{"formula": "amorphous oxide with a metal composition of In:Ga:Zn = 10:1:1", "case": "In atom (bonded to 6 O at 2.08 to 2.30 Å), defect-free, quenched sample 2", "xc": "HSE06 on r2SCAN geometries", "remark": "such values missed their lab check, which had only other elements; a learned potential made the glass", "¹¹⁵In C_Q [MHz]": -232}
{"formula": "amorphous oxide with a metal composition of In:Ga:Zn = 1:2:1", "case": "In atom (bonded to 5 O; to 6 O without the defect; 2.53 Å from the defect) at an O vacancy (charge 0; the missing O was bonded to 3 In and 1 Ga; nearest metals In at 1.3 Å, Ga at 2.0 Å, In at 2.4 Å, In at 2.5 Å and Zn at 3.1 Å)", "xc": "r²SCAN", "remark": "such values missed their lab check, which had only other elements; a learned potential made the glass", "¹¹⁵In C_Q [MHz]": 172, "asymmetry ηQ of the quadrupole coupling tensor": 0.58}
{"formula": "amorphous In-Ga-Zn oxide (In:Ga:Zn = 4:2:3)", "case": "In atom (bonded to 6 O; 3.24 Å from the defect) at interstitial H (charge -1; as H on metal; nearest metals Zn at 1.6 Å, Zn at 2.0 Å, Ga at 2.5 Å, In at 3.2 Å and In at 3.2 Å)", "xc": "r²SCAN", "remark": "such values missed their lab check, which had only other elements; a learned potential made the glass; usually not the lowest form at this charge", "¹¹⁵In C_Q [MHz]": 108, "asymmetry ηQ of the quadrupole coupling tensor": 0.76}
{"formula": "InGaZnO4 quenched into the amorphous state at 3 K ps⁻¹", "case": "In atom (bonded to 6 O; to 5 O without the defect; 2.85 Å from the defect) at interstitial H (charge +1; as a hydroxyl; nearest metals Zn at 2.3 Å, In at 2.7 Å, In at 2.7 Å, In at 2.8 Å and Zn at 3.0 Å)", "xc": "HSE06 on r2SCAN geometries", "remark": "such values missed their lab check, which had only other elements; a learned potential made the glass", "¹¹⁵In C_Q [MHz]": -204}
{"formula": "amorphous In-Ga-Zn oxide (In:Ga:Zn = 1:3:2)", "case": "In atom (bonded to 5 O; to 6 O without the defect; 2.76 Å from the defect) at an O vacancy holding one H (charge +1; as H on metal; the missing O was bonded to 1 In, 1 Ga and 2 Zn; nearest metals Ga at 1.7 Å, Zn at 2.1 Å, Zn at 2.3 Å, In at 2.8 Å and Ga at 3.5 Å)", "xc": "HSE06 on r2SCAN geometries", "remark": "such values missed their lab check, which had only other elements; a learned potential made the glass", "¹¹⁵In C_Q [MHz]": 370}
{"formula": "amorphous In2O3", "case": "In atom (bonded to 5 O; 3.79 Å from the defect) at interstitial H (charge -1; as a hydroxyl; nearest metals In at 2.6 Å, In at 2.7 Å, In at 3.0 Å, In at 3.1 Å and In at 3.2 Å)", "xc": "HSE06 on r2SCAN geometries", "remark": "such values missed their lab check, which had only other elements; a learned potential made the glass; it may ionize in a larger cell; metals trap two of the electrons, and in HSE06 such forms are almost never as stable as charge +1; includes a lasting rearrangement of the glass", "¹¹⁵In C_Q [MHz]": 216}
{"formula": "amorphous oxide with a metal composition of In:Ga:Zn = 2:1:2", "case": "In atom (neighbours O at 2.12, 2.14, 2.20 and 2.38 Å; H at 1.74 Å; nearest metal Zn at 3.10 Å; 1.74 Å from the defect) at an O vacancy holding one H (charge -1; as H on metal; the missing O was bonded to 3 In; nearest metals In at 2.1 Å, In at 2.1 Å, In at 2.2 Å, Ga at 3.3 Å and In at 3.3 Å)", "xc": "HSE06 on r2SCAN geometries", "remark": "such values missed their lab check, which had only other elements; a learned potential made the glass; metals trap two of the electrons, and in HSE06 such forms are almost never as stable as charge +1", "¹¹⁵In C_Q [MHz]": 272, "asymmetry ηQ of the quadrupole coupling tensor": 0.81}
{"formula": "amorphous In-Ga oxide (In:Ga = 3:1)", "case": "In atom (bonded to 5 O and 1 H; to 6 O without the defect; 2.16 Å from the defect) at an O vacancy holding one H (charge +1; as H on metal; the missing O was bonded to 4 In; nearest metals In at 2.0 Å, In at 2.4 Å, In at 2.5 Å, In at 2.6 Å and In at 3.2 Å)", "xc": "r²SCAN", "remark": "such values missed their lab check, which had only other elements; a learned potential made the glass", "¹¹⁵In C_Q [MHz]": 171, "asymmetry ηQ of the quadrupole coupling tensor": 0.45}
{"formula": "amorphous In-Ga-O with In:Ga = 1:1", "case": "In atom (bonded to 5 O; 3.73 Å from the defect) at an O vacancy (charge 0; the missing O was bonded to 2 In and 1 Ga; nearest metals In at 1.6 Å, In at 1.8 Å, Ga at 2.2 Å, Ga at 3.6 Å and Ga at 3.7 Å)", "xc": "r²SCAN", "remark": "such values missed their lab check, which had only other elements; a learned potential made the glass", "¹¹⁵In C_Q [MHz]": -350, "asymmetry ηQ of the quadrupole coupling tensor": 0.50}
{"formula": "amorphous oxide with a metal composition of In:Ga:Zn = 3:1:1", "case": "In atom (bonded to 6 O; 3.88 Å from the defect) at an O vacancy holding one H (charge +1; as H on metal; the missing O was bonded to 1 In and 3 Zn; nearest metals Zn at 2.0 Å, Zn at 2.1 Å, Zn at 2.4 Å, In at 2.5 Å and In at 3.0 Å)", "xc": "LAK on r2SCAN geometries", "remark": "such values missed their lab check, which had only other elements; a learned potential made the glass; the sign means little, as η is near 1", "¹¹⁵In C_Q [MHz]": -179}
{"formula": "amorphous oxide with a metal composition of In:Ga:Zn = 3:1:2", "case": "In atom (bonded to 5 O; 3.44 Å from the defect) at interstitial H (charge +1; as a hydroxyl; nearest metals Zn at 2.5 Å, In at 2.7 Å, Ga at 2.8 Å, Ga at 3.0 Å and In at 3.1 Å)", "xc": "r²SCAN", "remark": "such values missed their lab check, which had only other elements; a learned potential made the glass; the structure isn't a minimum in HSE06; the sign means little, as η is near 1", "¹¹⁵In C_Q [MHz]": -308, "asymmetry ηQ of the quadrupole coupling tensor": 0.92}
{"formula": "amorphous oxide with a metal composition of In:Ga:Zn = 2:2:1", "case": "In atom (bonded to 5 O at 2.06 to 2.18 Å), defect-free, quenched sample 2", "xc": "HSE06 on r2SCAN geometries", "remark": "such values missed their lab check, which had only other elements; a learned potential made the glass; the sign means little, as η is near 1", "¹¹⁵In C_Q [MHz]": 198}
{"formula": "amorphous In-Zn-O with In:Zn = 2:1", "case": "In atom (bonded to 6 O; to 5 O without the defect; 2.65 Å from the defect) at interstitial H (charge -1; as a hydroxyl; nearest metals Zn at 2.6 Å, In at 2.7 Å, In at 2.8 Å, Zn at 2.9 Å and In at 3.1 Å)", "xc": "LAK on r2SCAN geometries", "remark": "such values missed their lab check, which had only other elements; a learned potential made the glass; it may ionize in a larger cell; metals trap two of the electrons, and in HSE06 such forms are almost never as stable as charge +1", "¹¹⁵In C_Q [MHz]": -317}
{"formula": "amorphous In-Zn-O with In:Zn = 1:1", "case": "In atom (bonded to 6 O; 2.74 Å from the defect) at an O vacancy holding two H (charge +2; as one H on metal and a hydroxyl; the missing O was bonded to 4 In; nearest metals In at 2.0 Å, In at 2.1 Å, In at 2.4 Å, In at 2.6 Å and In at 3.5 Å)", "xc": "LAK on r2SCAN geometries", "remark": "such values missed their lab check, which had only other elements; a learned potential made the glass", "¹¹⁵In C_Q [MHz]": -247}
{"formula": "amorphous oxide with a metal composition of In:Ga:Zn = 1:1:4", "case": "In atom (bonded to 5 O; 3.86 Å from the defect) at interstitial H (charge +1; as a hydroxyl; nearest metals Zn at 2.3 Å, Zn at 2.4 Å, Zn at 2.4 Å, In at 2.5 Å and Zn at 2.6 Å)", "xc": "HSE06 on r2SCAN geometries", "remark": "such values missed their lab check, which had only other elements; a learned potential made the glass; includes a lasting rearrangement of the glass", "¹¹⁵In C_Q [MHz]": 337}
{"formula": "amorphous In-Zn oxide (In:Zn = 1:2)", "case": "In atom (bonded to 6 O at 2.13 to 2.26 Å), defect-free, quenched sample 2", "xc": "HSE06 on r2SCAN geometries", "remark": "such values missed their lab check, which had only other elements; a learned potential made the glass", "¹¹⁵In C_Q [MHz]": 150}
{"formula": "amorphous oxide with a metal composition of In:Ga:Zn = 5:1:3", "case": "In atom (bonded to 6 O; 3.64 Å from the defect) at an O vacancy holding one H (charge +1; as H on metal; the missing O was bonded to 3 In and 1 Zn; nearest metals Zn at 1.6 Å, In at 2.1 Å, In at 2.6 Å, Zn at 3.0 Å and In at 3.0 Å)", "xc": "LAK on r2SCAN geometries", "remark": "such values missed their lab check, which had only other elements; a learned potential made the glass", "¹¹⁵In C_Q [MHz]": 202}
{"formula": "amorphous In-Ga-Zn oxide (In:Ga:Zn = 1:1:2)", "case": "In atom (bonded to 5 O; 3.29 Å from the defect) at interstitial H (charge -1; as a hydroxyl; nearest metals Zn at 2.3 Å, Zn at 2.3 Å, Ga at 2.5 Å, Ga at 2.8 Å and In at 3.0 Å)", "xc": "r²SCAN", "remark": "such values missed their lab check, which had only other elements; a learned potential made the glass; metals trap two of the electrons, and in HSE06 such forms are almost never as stable as charge +1", "¹¹⁵In C_Q [MHz]": -158, "asymmetry ηQ of the quadrupole coupling tensor": 0.31}
{"formula": "amorphous oxide with a metal composition of In:Ga:Zn = 5:1:6", "case": "In atom (with a share of the trapped electrons; neighbours O at 2.10, 2.21, 2.26 and 2.60 Å; nearest metal In at 2.86 Å; 4.55 Å from the defect) at interstitial H (charge -1; as a hydroxyl; nearest metals Zn at 2.4 Å, Zn at 2.5 Å, In at 2.6 Å, In at 2.6 Å and In at 3.1 Å)", "xc": "HSE06 on r2SCAN geometries", "remark": "such values missed their lab check, which had only other elements; a learned potential made the glass; it may ionize in a larger cell; metals trap two of the electrons, and in HSE06 such forms are almost never as stable as charge +1; includes a lasting rearrangement of the glass", "¹¹⁵In C_Q [MHz]": -347, "asymmetry ηQ of the quadrupole coupling tensor": 0.16}
{"formula": "amorphous oxide with a metal composition of In:Ga:Zn = 4:1:1", "case": "In atom (bonded to 6 O; 3.90 Å from the defect) at interstitial H (charge -1; as H on metal; nearest metals In at 1.7 Å, In at 2.1 Å, In at 3.1 Å, Ga at 3.2 Å and Ga at 3.4 Å)", "xc": "LAK on r2SCAN geometries", "remark": "such values missed their lab check, which had only other elements; a learned potential made the glass; usually not the lowest form at this charge; the sign means little, as η is near 1", "¹¹⁵In C_Q [MHz]": 189}
{"formula": "amorphous In-Ga-O with In:Ga = 1:2", "case": "In atom (bonded to 5 O; to 6 O without the defect; 2.59 Å from the defect) at interstitial H (charge -1; as a hydroxyl; nearest metals In at 2.6 Å, In at 2.8 Å, Ga at 2.9 Å, Ga at 3.0 Å and Ga at 3.4 Å)", "xc": "r²SCAN", "remark": "such values missed their lab check, which had only other elements; a learned potential made the glass; metals trap two of the electrons, and in HSE06 such forms are almost never as stable as charge +1", "¹¹⁵In C_Q [MHz]": 180, "asymmetry ηQ of the quadrupole coupling tensor": 0.68}
{"formula": "amorphous In-Ga-Zn oxide (In:Ga:Zn = 2:1:1)", "case": "In atom (bonded to 6 O; 3.92 Å from the defect) at an O vacancy (charge 0; the missing O was bonded to 2 Ga and 1 Zn; nearest metals Ga at 1.4 Å, Ga at 1.5 Å, Zn at 2.1 Å, Ga at 2.8 Å and Ga at 3.7 Å)", "xc": "LAK on r2SCAN geometries", "remark": "such values missed their lab check, which had only other elements; a learned potential made the glass", "¹¹⁵In C_Q [MHz]": 137}